Calculated properties

Task: estimate the transition-state theory on HSE06-D3(BJ)//r2SCAN+rVV10 result for the reaction [C6H6N]* + MoO2Cl2 → Cl* + [C6H6N]MoO2Cl at a full inhibitor layer of aniline (bound by aniline + OH* → C6H6N* + H2O; 2.7 per nm²), less one molecule per cell, on amorphous TiO2 film surface with an areal OH density of 4.1/nm² (supercell area 1.46 nm², p_gas = 10 Pa) (remark: not checked against measurements; a higher saddle may lie on the way; an unconfirmed saddle; one patch of a glass that a learned potential made; the separated products may be too high; with estimated vibrations).
Answer: log10 of the net rate per site in s⁻¹ at 250 °C, ignoring competing reactions 4.2, log10 of the net rate per site in s⁻¹ at 400 °C, ignoring competing reactions 4.2 and log10 of the net rate per site in s⁻¹ at 550 °C, ignoring competing reactions 4.1